| crystal | functional | remark | result |
|---|---|---|---|
| hexagonal BN(0001)/cubic Si(110) heterostructure, fit 3 | r²SCAN+rVV10 with HSE06 band edges | - | band offset VBM(BN) − VBM(Si) -1.73 eV; band offset CBM(BN) − CBM(Si) 2.67 eV |
| TiO2(101) (I4_1/amd)/monoclinic HfSe3(001) heterostructure | r²SCAN+rVV10 with HSE06 band edges | - | band offset VBM(TiO2) − VBM(HfSe3) -2.60 eV; band offset CBM(TiO2) − CBM(HfSe3) 0.163 eV |
| Fm-3m BaF2(111) on R-3 MgTiO3(0001) | r²SCAN+rVV10 with HSE06 band edges | - | band offset VBM(BaF2) − VBM(MgTiO3) -2.13 eV; band offset CBM(BaF2) − CBM(MgTiO3) 1.44 eV |
| α-CaF2(111)/trigonal Pr2O3(0001) heterostructure, fit 3 | r²SCAN+rVV10 with HSE06 band edges | 4f levels left out | band offset VBM(CaF2) − VBM(Pr2O3) -3.66 eV; band offset CBM(CaF2) − CBM(Pr2O3) 0.641 eV |
| hexagonal AlN(10-10)/cubic ZnTe(100) heterostructure | r²SCAN+rVV10 with HSE06 band edges | - | band offset VBM(AlN) − VBM(ZnTe) -2.04 eV; band offset CBM(AlN) − CBM(ZnTe) 1.57 eV |
| monoclinic V2O5(001)/hexagonal GaS(0001) heterostructure | r²SCAN+rVV10 with HSE06 band edges | - | band offset VBM(V2O5) − VBM(GaS) -2.28 eV; band offset CBM(V2O5) − CBM(GaS) -1.73 eV |
| hexagonal ZnO(10-10)/rhombohedral ZnPdF6(01-12) heterostructure | r²SCAN+rVV10 with HSE06 band edges | - | band offset VBM(ZnO) − VBM(ZnPdF6) 2.44 eV; band offset CBM(ZnO) − CBM(ZnPdF6) 1.06 eV |
| cubic InP(100)/antiferroelectric PbZrO3(001) heterostructure | r²SCAN+rVV10 with HSE06 band edges | - | band offset VBM(InP) − VBM(PbZrO3) 1.08 eV; band offset CBM(InP) − CBM(PbZrO3) -1.07 eV |
| rhombohedral NaTlO2(10-14)/cubic GaAs(110) heterostructure | r²SCAN+rVV10 with HSE06 band edges | - | band offset VBM(NaTlO2) − VBM(GaAs) -2.18 eV; band offset CBM(NaTlO2) − CBM(GaAs) -1.66 eV |
| cubic GaAs(110)/tetragonal Cu2CdGeSe4(001) heterostructure, fit 2 | r²SCAN+rVV10 with HSE06 band edges | - | band offset VBM(GaAs) − VBM(Cu2CdGeSe4) -0.405 eV; band offset CBM(GaAs) − CBM(Cu2CdGeSe4) 0.0736 eV |
| hexagonal CdS(10-10)/rhombohedral SrCN2(11-20) heterostructure | r²SCAN+rVV10 with HSE06 band edges | - | band offset VBM(CdS) − VBM(SrCN2) -0.191 eV; band offset CBM(CdS) − CBM(SrCN2) -2.41 eV |
| Fm-3m SrCl2(111) on P42/nmc HfO2(001) | r²SCAN+rVV10 with HSE06 band edges | - | band offset VBM(SrCl2) − VBM(HfO2) 0.590 eV; band offset CBM(SrCl2) − CBM(HfO2) 0.933 eV |